CaY2S4 (Pnma): calculated and measured properties

Density
- calculated, r2SCANh: 3.46 g/cm³
- calculated, r2SCAN+rVV10: 3.5 g/cm³
- calculated, HSE06 hybrid DFT: 3.47 g/cm³
- calculated, r2SCAN meta-GGA: 3.46 g/cm³
- expt.: 3.48 g/cm³ (Yb3S4 type, low-temperature modification, X-ray)